Simulation summary

| compound | symmetry | case | theory | remark | result |
|---|---|---|---|---|---|
| TiNbAlC | P-6m2 | (11-20) surface, 6.1 Å film | PBE | - | theoretical band-gap energy 0.00 eV |
| ordered Cd₀.₅Hg₀.₅S₀.₅Se₀.₅ (112̄0) | P3m1, No. 156 | slab thickness = 4.2 Å | revPBE | - | ionization potential 5.52 eV |
| zirconia (100) | Pca2₁, No. 29 | slab thickness = 7.8 Å | PBE | - | ionization potential 7.28 eV |
| alpha-cesium chloride (110) | - | slab thickness = 5.6 Å | PET-OMAD-S (machine-learned potential) | - | surface energy γ 0.15 J m⁻² |
| Ga₃Sb₂P (010) | Imm2, No. 44 | slab thickness = 18.7 Å | PBE+D3(BJ) | - | theoretical direct gap E_g,dir 0.334 eV |
| iron(II) iodide | P3̄m1, No. 164 | ultrathin sheet, 4 monolayers | LDA | - | magnetic moment 1.33 μ_B/atom |
| ordered In₀.₈Ga₀.₂As | Imm2, No. 44 | - | PBE | - | lattice parameter a 4.312 Å; cell length b 21.57 Å; c lattice constant 6.096 Å; crystallographic density D_x 5.292 g/cm^3; nearest-neighbor distance averaged over all atoms 2.603 Å; shortest interatomic distance d_min 2.498 Å |
| B2 HfCo (110) | Pm3̄m, No. 221 | slab thickness = 6.6 Å | PBEsol | doubtful | magnetic moment 0.00 μ_B/atom |
| tetragonal lithium indium oxide (110) | - | slab thickness = 6.1 Å | PBEsol | - | surface energy γ 1.42 J m⁻² |
| BeHgZnTe₃ (010) | Cm, No. 8 | slab thickness = 4.3 Å | PBEsol | - | EA 3.45 eV |
| Hf3ZrSe6S2 | - | sheet | r2SCAN | - | direction-averaged hole mass m_h (harmonic mean) 0.210 m_0; mixing enthalpy ΔH_mix with respect to Hf₃ZrS₈ and Hf₃ZrSe₈ in the same 2D structure -1.630 meV atom⁻¹ |
| Zr2CN | P-3m1 | - | PBE | - | lattice parameter a 3.294 Å; c lattice constant 16.09 Å |